[PBEsol] Li₂TaNbO₆ (space group C2) (remark: doubtful: the cell and its end members may not have kept one structure): mixing enthalpy with respect to C2/m LiNbO₃ and C2/m LiTaO₃ = 0.685 meV atom⁻¹